First-principles data

rhombohedral SnNp$_3$Cs$_3$S$_8$ (R$\bar{3}$m, rhombohedral) by r2SCAN+rVV10 => mean Bader charge (Cs) 0.81 e, mean Bader charge (Np) 1.94 e, mean Bader charge (Sn) 1.37 e, mean Bader charge (S) -1.20 e